Simulation summary

- Pt10SeS7 in #1: GFN1-xTB (tight binding) (remark: doubtful: it includes the strain energy of another functional's geometry) energy of mixing ΔE_mix (reference states: Pt5Se4 and Pt5S4, both in space group P21/c) -0.221 meV/atom